| Formula | Case | Method | Remark | Domain-wall energy [mJ/m²] |
|---|---|---|---|---|
| 180° DW on (010) in o-HfO2 (Pca21) | with the tetragonal pattern reversed and the polar layers shifted by half a cell, at +2% biaxial strain across the polar axis | LDA on r2SCAN+rVV10 geometries | not checked against measurements | 332.6 |